First-principles data

Calculations on the recoil ejection of H from the surface of Si(111) surface capped with one H per outermost atom and then modified by adding HCl at an areal density of 2.6 nm⁻² (kick along the outward normal to the H atom, which has 1 H-Si bond to the surface and lies 0.70 Å below the highest atom, 1.15 nm² cell at 0 K, one trajectory after a recoil of 3.776 eV) with r2SCAN molecular dynamics yield an out-of-plane kinetic energy of the hydrogen atom at 2.12 fs of 2.62 eV, an out-of-plane kinetic energy of the hydrogen atom at 4.94 fs of 1.15 eV, an out-of-plane kinetic energy of the hydrogen atom at 9.27 fs of 0.50 eV and an out-of-plane kinetic energy of the hydrogen atom at 15.63 fs of 0.24 eV.

With r2SCAN molecular dynamics, we obtain for the recoil ejection of H from the surface of β-Si3N4(0001) with 6.0 Si-H and 6.0 NH per nm² (kick along the outward normal to the H atom, which has 1 H-Si bond to the surface and is outermost, 1.50 nm² cell at 0 K, one trajectory after a recoil of 4.375 eV) an out-of-plane kinetic energy of the hydrogen atom at 1.94 fs of 3.37 eV, an out-of-plane kinetic energy of the hydrogen atom at 4.3 fs of 1.90 eV, an out-of-plane kinetic energy of the hydrogen atom at 7.55 fs of 0.89 eV, an out-of-plane kinetic energy of the hydrogen atom at 11.97 fs of 0.48 eV and an out-of-plane kinetic energy of the hydrogen atom at 17.65 fs of 0.28 eV.